First-principles data

an orthorhombic Mo2W(010) slab [Fmmm] (film thickness 11.1 Å) was studied in PBE, where its E_vac − E_F equals 4.62 eV.
Within LDA, an orthorhombic S(001) slab [Cmmm] (film thickness 12.9 Å) is found to have an E_vac − E_F of 5.18 eV. Experimentally, S (Fddd) has a work function of 5.4 eV.
Within r²SCAN, a tetragonal TiNb4N5(110) slab [I4/mmm] (film thickness 6.6 Å) is found to have an E_vac − E_F of 2.90 eV.
The (11-20) surface of TaNbN2 [P-6m2] (7.4 Å film) was studied in r²SCAN+SOC, where its E_vac − E_F equals 4.04 eV.